Simulation summary

In5NP3As in Imm2
functional: PET-OMAD-S (machine-learned potential)
energy of formation: -0.08 eV per atom

AgPd2V in P4/mmm
functional: r²SCAN
energy of formation: -0.17 eV per atom

Ga2Cu2SeTe3 in C2
functional: r2SCAN+SOC
energy of formation: -0.38 eV per atom

RuCs2O2Cl4 in I4/mmm
functional: r²SCAN
energy of formation: -1.46 eV per atom

Sc2Se3 in P2_1/m
functional: r2SCAN+D3(BJ)-ATM
energy of formation: -1.96 eV per atom

BiLu2SbO8 in C2
functional: r2SCAN+rVV10
energy of formation: -2.44 eV per atom

TaScB4 in P6/mmm
functional: RPA@r2SCAN
energy of formation: -0.90 eV per atom

Pd2Si in P-62m
functional: GGA-PBEsol
energy of formation: -0.76 eV per atom
measured: formation enthalpy -240.2 kJ/mol

LaIrCoO6 in P312
functional: GGA-PBEsol
energy of formation: -1.64 eV per atom

MgYCu2 in P63/mmc
functional: HSE
remark: doubtful: it includes the strain energy of another functional's geometry
energy of formation: -0.21 eV per atom

PdAg5 in P-62m
functional: HSE
energy of formation: -0.06 eV per atom

Al2Ga2PAs3 in P3m1
functional: r²SCAN
energy of formation: -0.56 eV per atom

Al5P2AsBi2 in I-4m2
functional: AM05+SOC
remark: doubtful: it includes the strain energy of another functional's geometry
energy of formation: -0.14 eV per atom

InNiIrSc in F-43m
functional: DFT-LDA
energy of formation: -0.57 eV per atom

KCs2Cl3 in P-3m1
functional: HSE
energy of formation: -2.06 eV per atom

CsRbCa2P2 in P4mm
functional: PET-MAD-S 1.6 (machine-learned potential)
energy of formation: -0.98 eV per atom